First-principles data

| Compound | Space group | System | Theory | Result |
|---|---|---|---|---|
| Ba<sub>6</sub>Re<sub>2</sub>N<sub>6</sub>O | R-3 | -1.6% (0001) biaxial strain | HSE06 | net magnetization 0.0 Bohr magnetons per atom |
| TiMo<sub>2</sub>TaSi<sub>4</sub> | Pmm2 | - | BEEF-vdW | density of states within about 0.2 eV of the Fermi energy 0.437 states/eV per atom |